Calculated properties

GaAl3P4 (P-43m), interstitial F, an ordered alloy, with the pure elements as reservoirs; rev-vdW-DF2 with HSE06 band edges (remark: a lower state may be missing; not checked against measurements); E_form (E_F at midgap): -2.60 eV; stable charge state q at midgap E_F: -1 e
orthorhombic perovskite lead zirconate (#55), Bi_{Pb} center, 4h position coordinated to 8 O (mean distance 2.73 Å), μ_i referenced to the elemental phases; DFT-HSE06 (remark: not checked against measurements); E_form (E_F at midgap): 0.28 eV; stable charge state q at midgap E_F: 1 e; defect formation energy ΔH_D,q (q = +3, E_F = E_V): -2.21 eV; defect formation energy ΔH_D,q (q = +1, E_F = E_V): -1.68 eV
magnesium aluminate spinel, Gd_{Mg} center, using elemental reference phases for the atomic chemical potentials; r2SCAN with HSE06 band edges (remark: the guest's 4f shell is frozen; not checked against measurements); E_form (E_F at midgap): -0.04 eV; stable charge state q at midgap E_F: 1 e
cubic ordered Ga0.75Al0.25P (#215), Na_{Ga} center, ordered alloy, chemical potentials referenced to the elemental phases; rev-vdW-DF2 with HSE06 band edges (remark: not checked against measurements); E_form (E_F at midgap): 2.38 eV; stable charge state q at midgap E_F: -2 e
GaAlSb2 (P-4m2), Cr on Ga's site, an ordered alloy, with the pure elements as reservoirs; r2SCAN+rVV10 with HSE06 band edges (remark: not checked against measurements); E_form (E_F at midgap): 1.70 eV; stable charge state q at midgap E_F: 0.00 e
cubic ordered In0.25Al0.75P (#215), Pd_{In} center, ordered alloy, chemical potentials referenced to the elemental phases; rev-vdW-DF2 with HSE06 band edges (remark: not checked against measurements); E_form (E_F at midgap): 1.73 eV; stable charge state q at midgap E_F: -1 e
zircon (ZrSiO4), Cu_{Zr} center, using elemental reference phases for the atomic chemical potentials; rev-vdW-DF2 with HSE06 band edges (remark: not checked against measurements); E_form (E_F at midgap): 10.34 eV; stable charge state q at midgap E_F: -2 e
zircon-type hafnium silicate, K_{Hf} center, using elemental reference phases for the atomic chemical potentials; rev-vdW-DF2 with HSE06 band edges (remark: not checked against measurements); E_form (E_F at midgap): 8.85 eV; stable charge state q at midgap E_F: -3 e